According to DFT (r2SCAN), HfTa₁₄Nb in Cmmm, #65 has a wavelength at the reflectance minimum of 530 nm and a reflectance at the dip of 35 %.